Crystal & Space group & System & Functional & Remark & ¹¹⁵In isotropic hyperfine constant [MHz] & ¹¹⁵In dipolar hyperfine coupling T (A∥ = A$_{iso}$ + 2T) [MHz] \\
\hline
InGaZnO$_4$ & P2/m & H$_\text{i}$–Zn$_\text{Ga}$ center, Ga and Zn ordered in rows, charge +1, spin 1/2, about C1 symmetry, nucleus: In with 6 O at 2.15 to 2.24 Å, 4.66 Å from the atom with the most spin & DD-PBE0 on HSE06 geometries & the isotropic part lacks core polarization & -22.9 & 0.48 \\
bixbyite In$_2$O$_3$ & - & S$_\text{O}$ defect, charge +3, spin 1/2, about C1 symmetry, nucleus: In with 5 O at 2.07 to 2.20 Å and 1 S at 2.61 Å, 2.61 Å from the atom with the most spin & DD-PBE0 on HSE06 geometries & this charge is never the stable one; the isotropic part lacks core polarization & -71.4 & -1.49 \\